{"formula": "fourth transition state in the aqueous cleavage of the Si-O bond of SiF3-OSiH3 (a cluster model of SiO2) by acid hydrolysis with H3O⁺", "case": "3 further explicit waters, etchant at 1 mol/L, associative path; at this point: Si-O breaks", "xc": "ωB97M-V/SMD//B3LYP-D4", "Si-O Wiberg bond order (bond to the leaving group)": 0.14, "intrinsic atomic orbital charge on the central Si [e]": 2.10, "intrinsic atomic orbital charge on the leaving O [e]": -0.88}
{"formula": "Ga_Ge point defect in unsupported puckered 2D GeS", "xc": "dielectric-dependent range-separated hybrid r2SCAN", "remark": "such values missed their lab check", "transition level above valence band (+1/0) [eV]": 1.17, "transition level below conduction band (+1/0) [eV]": 2.29, "transition level relative to the vacuum level (+1/0) [eV]": -4.98, "transition level above valence band (0/-1) [eV]": 1.98, "transition level below conduction band (0/-1) [eV]": 1.48, "transition level relative to the vacuum level (0/-1) [eV]": -4.16}
{"formula": "the gas-phase dissociation AsO2(OH)⁺ → AsO(OH)⁺ + O", "xc": "ωB97M-V//ωB97X-D3(BJ)", "remark": "not checked against measurements; unsure, as CCSD(T) disagrees", "dissociation energy at 0 K [eV]": 1.68}
{"formula": "a free-standing (110) film of 4 cation layers cut from tetragonal (P42/nmc) HfO2", "case": "indexed on a 3.6 × 3.6 × 5.2 Å cell, with 2 H2O taken up on each face per 26 Å² cell", "xc": "r2SCAN on r2SCAN+rVV10 geometries", "remark": "not checked against measurements; sensitive to the arrangement of H", "magnitude of the difference between its faces' vacuum levels [eV]": 0.00}
{"formula": "a 6-atom Rh cluster on bare θ-TaN(0001), ending in Ta", "case": "unreacted with the surface", "xc": "RPBE", "remark": "the same calculation in r2SCAN+rVV10 missed its lab check; a larger cell may hold a lower, longer shape", "energy of the heaped or upright form less the flat-lying form [eV]": 3.66}
{"formula": "wurtzite Al0.67Sc0.33N with Mg on 8.33% of the cation sites and O on 8.33% of the anion sites", "case": "stress-free, one quasi-random Al28Sc16Mg4N44O4 cell, uniform polarization reversal through the layered hexagonal structure", "xc": "DFT (r2SCAN)", "spontaneous polarization (half the charge switched along c) [μC/cm²]": 101.2}
{"formula": "the gas-phase reaction NbO(NEtMe)3 → NbO(NEtMe)2 + NEtMe", "xc": "CCSD(T)//PBE0-D3(BJ)", "remark": "not checked against measurements", "bond dissociation enthalpy at 298 K [kJ/mol]": 354.2}
{"formula": "TaC", "sg": "Fm-3m, #225", "case": "V_C–Cl complex", "xc": "PBEsol on rescaled r2SCAN geometries", "remark": "not checked against measurements; the small cell strains the interstitial, raising its energy", "log10 of the vacancies per host atom needed to trap half of the Cl (100 °C)": -73.9, "log10 of the vacancies per host atom needed to trap half of the Cl (400 °C)": -40.6, "log10 of the vacancies per host atom needed to trap half of the Cl (800 °C)": -25.2}